formula, case, method, remark, minimum Re–As interatomic distance in charge state -2 [Å], "off-center distance of the Re dopant, charge state -2 [Å]"
monoclinic As₂Te₃, "Re replacing As, Wyckoff position 4i, 6-fold coordinated by Te, average bond length 2.87 Å", HSE06, this charge state isn't settled, 2.42, 0.60